First-principles data

hydroxylated monoclinic HfO2(001), with 7.6 bridging OH per nm², then modified (added HCl: 5.7 per nm²), recoil ejection of H2O from the surface, kick along the outward normal to the group H2O as a whole, which has 1 O-Hf bond to the surface and whose O lies 1.14 Å below the highest atom, 1.06 nm² cell at 0 K by r2SCAN molecular dynamics (remark: not checked against measurements; may be off, as the trajectory didn't conserve energy well; the threshold for a recoil of one of its atoms alone could be quite different) → recoil energy threshold 1.91 eV, ratio of the threshold recoil energy Tth to the fixed-atom removal energy E_rem 0.95